| formula | space group | functional | remark | conduction-band effective mass [m0] |
|---|---|---|---|---|
| ordered AlP0.125As0.375Sb0.5 | R3m | DFT (PBEsol) | doubtful | 0.22 |
| HgSb2S2Cl2 | C2/m | hybrid DFT (HSE06) | - | 0.25 |
| NaO4PPt | I4/mcm | DFT (PBEsol) | doubtful | 2.05 |
| AlNaSSe | C2 | DFT (r2SCAN) | - | 0.27 |